GaN, Ga-site vacancy complexed with a B-on-Ga substitution, net spin moment: 2 μB for charge -1, 1 μB for charge -2 / hybrid DFT (HSE06) (remark: such barriers missed their lab check, and real ones can be far lower) / ΔE$_{b}$ for e⁻ capture (Marcus), initial charge state -1 0.28 eV / ΔE$_{b}$ for h⁺ capture (Marcus), initial charge state -2 0.69 eV
rutile TiO$_{2}$ supercell (8 formula units) containing 1 oxygen vacancy and 2 Y substituting for Ti, most stable configuration found, (001)-oriented film, 0% in-plane biaxial strain, Imm2 symmetry, axes of the ideal rutile cell (a ≤ b), monodomain at 0 K and fixed strain / DFT (PBEsol) (remark: the same calculation in r2SCAN+rVV10 missed its lab check; undoped rutile TiO2 comes out much too soft) / Tr(ε$_{static}$)/3 35.3 / out-of-plane ε(0) 45.3 / ε$_{a}$(0) 30.3 / static relative permittivity along the b axis 30.3 / static dielectric constant along c 45.3
gas-phase reaction SiF2Cl2 → SiFCl2 + F / a collision-limit estimate on ωB97M-V//PBE0-D3(BJ) (remark: not checked against measurements) / maximum possible log10 k∞ at 200 °C, k∞ in s⁻¹ -54.7 / maximum possible log10 k∞ at 300 °C, k∞ in s⁻¹ -42.0 / maximum possible log10 k∞ at 400 °C, k∞ in s⁻¹ -33.1
the reaction Ti(cyclo[CCHCHCHCH])* → Ti* + cyclo[CCHCHCHCH]* on Si-terminated C54-TiSi2(111) precovered with 8.8 Si per nm², 1.36 nm² cell / rev-vdW-DF2 (remark: this method puts whole depositions too far uphill) / energy of reaction with all species adsorbed separately 1.96 eV
an interstitial O2 molecule in amorphous In-Zn oxide (In:Zn = 1:3), at a site beside a void where it rests at charge 0 as a triplet O2 molecule, with O bonded to no metal, and O bonded to Zn at 2.30 Å / hybrid DFT (HSE06) (remark: a learned potential made the glass; not checked against measurements, and a related check on crystals missed; one site in one model) / E$_{CBM}$ - E(0/2-) 0.45 eV / E$_{CBM}$ - E(0/-) 0.58 eV / E$_{CBM}$ - E(-/2-) 0.32 eV
α-Al$_{2}$O$_{3}$ (0001) (hydroxylated, bridging OH: 15.3 nm⁻²), Ir atom (in C10H14IrO4; bonded to 3 O, and to 3 O of the surface) of the adsorbed product of the step O-H* + Ir(acac)3 → O-Ir(acac)2* + Hacac, adsorbed at a surface density of 0.73 × 10¹⁴ per cm² / r2SCAN on r2SCAN+rVV10 geometries (remark: the product may have lower forms) / Q$_{Bader}$ of Ir (ground state) 1.48 e / Bader charge of Ir with the core hole (hole charge included) 1.48 e / number of electrons gained by the adsorbate on core-hole formation from Bader analysis, which overestimates the charge transfer 0.43
product complex of the gas-phase ligand exchange Pt(CH3)3Cp + AlH3 → PtH(CH3)3 + AlH2Cp, 2S+1 = 1 / ωB97M-V//ωB97X-D3(BJ) (remark: not checked against measurements) / ΔH(298 K) relative to separated reactants -134.9 kJ mol⁻¹
AlN(10$\bar{1}$0) fully covered with Al–NH$_{2}$ and N–H groups (one adsorbate per top-layer Al or N), band of the antisymmetric deformation of CH3 bonded to Si (6 modes per cell) at the reacting site after the step N-H* + SiMe3(NMe2) → N-SiMe3* + HNMe2, lateral cell size 0.9 nm² / rev-vdW-DF2 (remark: the product may have lower forms) / harmonic vibrational frequency (intensity-weighted average) 1406 cm-1
gas-phase ion-pair formation e⁻ + AlMe(NHMe) → AlMe⁺ + NHMe⁻ + e⁻ / r2SCAN-D4//ωB97X-D3(BJ) (remark: not checked against measurements) / 0 K thermochemical threshold energy 10.09 eV
the reaction cyclo[CH(CH2CH3)CH2CH2CH2CH2]* → cyclo[C(CH2CH3)CH2CH2CH2CH2]* + H* on Ru/Si-terminated CsCl-type RuSi(110) / harmonic transition-state theory on rev-vdW-DF2 (remark: this method missed its lab check on barriers) / log10 of the rate constant of the forward reaction in s⁻¹ at 200 °C -1.3 / log10 of the rate constant of the forward reaction in s⁻¹ at 300 °C 1.1 / log10 of the rate constant of the forward reaction in s⁻¹ at 400 °C 2.7 / log10 of the site-normalized backward rate constant in s⁻¹ at unit coverages, 300 °C 6.7 / log10 of the fraction of gas-phase collisions with the surface that lead to reaction at 300 °C -9.7
N on O's site in amorphous In-Ga-Zn oxide (In:Ga:Zn = 5:1:6), at an O site originally bonded to Ga at 1.82 Å, Zn at 1.85 Å, In at 2.06 Å / HISS (remark: a learned potential made the glass; not checked against measurements, and a related check on crystals missed; a single hole may be bound too weakly; one site in one model) / effective U parameter (correlation energy) -0.01 eV
loss of OH from SnH$_{2}$(OH) to give SnH$_{2}$ in the gas phase / ωB97M-V//ωB97X-D3(BJ) (remark: not checked against measurements) / energy required to break the bond at T = 0 K 2.72 eV
amorphous InGaZnO_x (In/Ga/Zn molar ratio 5/1/3), In atom (neighbours O at 2.11, 2.11, 2.18, 2.22, 2.24 and 2.28 Å; nearest metal Zn at 3.13 Å; 4.56 Å from the defect) at interstitial H (charge 0; as H on metal; nearest metals Zn at 1.8 Å, In at 2.0 Å, In at 2.7 Å, Zn at 2.9 Å and Zn at 3.6 Å) / HSE06 on r2SCAN geometries (remark: a learned potential made the glass; the structure isn't a minimum in HSE06; this method's Ga and In couplings were 30 to 70% too small in two measured radicals; the isotropic part lacks core polarization; this form is never the stable one in HSE06) / isotropic ¹¹⁵In HFCC -39.4 MHz / weakest principal hyperfine coupling to the indium-115 nucleus -30.4 MHz / ¹¹⁵In HFCC (intermediate-magnitude principal component) -43.3 MHz / principal ¹¹⁵In hyperfine coupling constant of greatest magnitude -44.5 MHz
gaseous ReO2F3, name: trifluorodioxorhenium / ωB97M-V//ωB97X-D3(BJ) (remark: not checked against measurements) / vertical IP 13.54 eV / adiabatic ionization energy (AIE) 12.81 eV / vertical electron affinity 2.71 eV / adiabatic electron affinity E$_{ea}$ 3.21 eV / vertical detachment energy of the anion 3.87 eV
H-transfer step from adsorbed AlH$_{3}$Cl to the Ru(0001) surface, AlH$_{3}$Cl* → AlH$_{2}$Cl* + H* / rev-vdW-DF2 (remark: this method puts whole depositions too far uphill) / energy of reaction with all species adsorbed separately -0.01 eV
inner-sphere complexation of [CrF(H$_{2}$O)$_{5}$]²⁺ with F⁻ in water to give [CrF$_{2}$(H$_{2}$O)$_{4}$]⁺ and H$_{2}$O / r2SCAN-D4/SMD//B3LYP-D4 with no outer waters (remark: the same calculation in ωB97M-V/SMD missed its lab check; the method's mean absolute error on like measurements is 8.8 log units) / log₁₀ K$_{bind}$ (25 °C) 22.3
4H-SiC in P63mc, Rh on Si's site, on the hexagonal site of Si, net spin 2 μB at charge -1 and 3 μB at charge -2 / r2SCAN + one-dimensional multiphonon theory with HSE06 coupling (remark: such values missed their lab check badly, and real capture can be far faster) / electron capture cross-section σ$_{n}$ at 300 K via direct multiphonon emission, defect charge q = -1 before capture 3.2e-17 cm²
bare Mo(110), reaction SiMe3(NHSiMe3) → hmds* + H* (by N-H scission; SiMe3(NHSiMe3) = hexamethyldisilazane), 1.12 nm² cell / RPBE//r2SCAN+rVV10 (remark: r2SCAN+rVV10 missed its lab check on barriers) / transition-state energy relative to the adsorbed state 0.87 eV / apparent barrier (transition state vs. separated reactants) 1.81 eV
gas-phase dissociative electron attachment e⁻ + 4-MeOC6H4NH2 → C6H6N (SMILES Nc1cc[c]cc1) + OCH3⁻, parent molecule: 4-methoxyaniline / B2GP-PLYP-D3(BJ)//ωB97X-D3(BJ) (remark: not checked against measurements) / 0 K thermochemical threshold energy 2.80 eV
IrH(PF3)4 adsorbed on Si-terminated IrSi(011) (axes b < a < c) / detailed balance with unit sticking on optB88-vdW//rev-vdW-DF2 (remark: the same calculation in rev-vdW-DF2 missed its lab check on binding energies) / log₁₀ of the desorption rate coefficient in s⁻¹ at 200 °C 7.3 / log₁₀ of the desorption rate coefficient in s⁻¹ at 300 °C 9.3 / log₁₀ of the desorption rate coefficient in s⁻¹ at 400 °C 10.7
low quartz (SiO$_{2}$), Si-site vacancy, charge -3, spin 1/2, about C1 symmetry, nucleus: Si with 4 O at 1.57 to 1.66 Å, 3.75 Å from the atom with the most spin / PBEsol on HSE06 geometries (remark: HSE06, which gave the structure, may spread the hole too far; the isotropic part lacks core polarization) / ²⁹Si isotropic hyperfine coupling constant -29.2 MHz / ²⁹Si anisotropic hyperfine parameter b (with A∥ = a + 2b) -4.98 MHz
HfO$_{2}$ (polar orthorhombic Pca2₁) doped with Mg on 3.12% of the cation sublattice and charge-balanced by vacancies on 1.56% of O sites, ε$_{biax}$ = 0%, (001) film, one Hf$_{31}$MgO$_{63}$ SQS, monodomain, axes: 1 long, 3 along P (P = 0 in fluorite) / DFT (r2SCAN) (remark: not checked against measurements) / substrate-clamped piezoelectric constant d$_{33}$,f in the out-of-plane direction -2.87 pm/V
first intermediate in the aqueous cleavage of the Si-N bond of Si(NH2)2F-NHSiH3 (a cluster model of silicon nitride) by acid hydrolysis with H3O⁺, 6 further explicit waters, etchant at 1 mol/L, associative path; at this point: adduct / B3LYP-D4/C-PCM / length of the Si–N bond to the leaving group 1.721 Å / d(Si–O) of the new bond 1.736 Å / bond angle between the newly attached and departing groups 117 degrees
the gas-phase ion-pair formation e⁻ + NHtBu → tBu⁺ + NH⁻ + e⁻, parent molecule: tert-butylaminyl radical / B2GP-PLYP-D3(BJ)//ωB97X-D3(BJ) (remark: not checked against measurements) / 0 K thermochemical threshold energy 9.66 eV
hydroxylated (0001) surface of wurtzite ZnO with 5.6 bridging OH groups per nm², surface O atom (bonded to H and Zn; accepting an H bond from O; 0.6 Å above the adsorbate-free surface's top heavy atom) beside intact adsorbed acetic acid, adsorbed at a surface density of 0.92 × 10¹⁴ per cm² / PBEsol ΔSCF on r2SCAN+rVV10 geometries (remark: the slab has an unscreened polarization field; the slab's own field lowers the top's lines by roughly 0.2 eV against the substrate's; at best metastable, as a reacted form is lower; a bond of the surface opens) / oxygen 1s ionisation energy referred to the adsorbate-free surface's vacuum level after calibration against a single measured line 534.34 eV / XPS chemical shift of O 1s from the substrate component 0.81 eV
fluorine interstitial defect in a-In-Zn-O, In/Zn = 1/1, at a site where it rests at charge -1 as a fluoride ion, with F bonded to Zn at 2.15 Å, In at 2.17 Å, Zn at 2.29 Å, Zn at 2.42 Å, Fermi level at the conduction band minimum, against ½F2 / DD-PBE0 (remark: a learned potential made the glass; not checked against measurements; one site in one model) / defect formation energy, q = -1 -2.99 eV
Ga-Zn-O in the amorphous phase (Ga:Zn at. ratio 1:2), O atom (bonded to 2 Ga and 1 Zn at 1.81 to 1.98 Å), pristine, quenched model 2 / r2SCAN with semicore states (remark: such values missed their lab check; a learned potential made the glass) / nuclear quadrupole coupling constant C_Q of ¹⁷O 5.40 MHz
amorphous Al$_{2}$O$_{3}$/amorphous SiO$_{2}$ heterostructure, Si atom (bonded to 3 O at 1.64 to 1.72 Å and 1 Al at 2.40 Å; 3.1 Å from the defect's centre; 0.4 Å into the amorphous Al2O3 from the interface) at an O vacancy with added F (charge -1; 1.1 Å into the amorphous Al2O3 from the interface) in a stack / PBEsol ΔSCF on HSE06 geometries (remark: atoms' shifts narrowly missed their lab check; one small model of the interface; atoms move off their sites; the frozen core made Si's shifts 12% too large in test molecules; includes this model's interface dipole) / Si 2p BE shift (reference: mean peak position inside the amorphous SiO$_{2}$, defect absent) -2.50 eV / initial-state (IS) core-level shift ΔE$_{IS}$ of Si 2p, with the mean binding energy inside the defect-free amorphous SiO$_{2}$ taken as zero -1.90 eV / final-state contribution to the Si 2p core-level shift relative to the mean line inside defect-free amorphous SiO$_{2}$ -0.60 eV
polar orthorhombic (space group No. 29) HfO$_{2}$ with Sn on 3.12% of cation sites and uncompensated V_O on 3.12% of the O sublattice, zero stress, one Hf$_{31}$SnO$_{62}$ special quasirandom structure (SQS) / hybrid DFT (HSE06) (remark: not checked against measurements) / B$_{H}$ 205 GPa / VRH shear modulus 109 GPa
amorphous InGaZnO_x (In/Ga/Zn molar ratio 2/1/1), Ga atom (bonded to 4 O; 3.54 Å from the defect) at interstitial H (charge +1; as a hydroxyl; nearest metals In at 2.4 Å, In at 2.5 Å, Ga at 2.6 Å, In at 2.8 Å and In at 3.0 Å) / LAK on r2SCAN geometries (remark: such values missed their lab check; a learned potential made the glass) / ⁷¹Ga quadrupole coupling C_Q (eQV_zz/h) 16.5 MHz
LiPdH in P4/mmm, geometry optimized at the r²SCAN level / r2SCAN + Boltzmann transport with a constant relaxation time (remark: this method missed its lab check on Hall coefficients for a constant mean free path; a component's sign depends on the scattering that is assumed) / ordinary R$_{H}$ (B ∥ a, B → 0, 295 K) -1.60 ×10⁻¹⁰ m³/C / low-field ordinary R$_{H}$ (295 K, H ∥ c) 3.02 ×10⁻¹⁰ m³/C / orientationally averaged weak-field ordinary Hall coefficient at 295 K -0.056 ×10⁻¹⁰ m³/C
reactant complex (RC) of the oxidative addition RhCl(PF3)2(g) + HCl(g) → RhHCl2(PF3)2(g), singlet spin state / ωB97X-D3(BJ) / scissile Cl–H bond distance 1.32 Å / bond order (Mayer) of the Cl–H bond broken on going from reactants to products 0.85 / distance between the Rh and Cl atoms that become bonded in the reaction 2.46 Å / rhodium-chlorine bond order from Mayer analysis for the bond that the reaction forms 0.43 / distance between the Rh and H atoms that become bonded in the reaction 2.57 Å / rhodium-hydrogen bond order from Mayer analysis for the bond that the reaction forms 0.00